Q: What does rev-vdW-DF2 give for CH2CH(ads) on Ru(10-15)?
A: The nearest surface Ru distance from adsorbate C is 2.09 Å, the nearest surface Ru distance from adsorbate H is 1.82 Å, the longest C-H bond length in the adsorbate is 1.22 Å and the intra-adsorbate C–C bond length is 1.49 Å.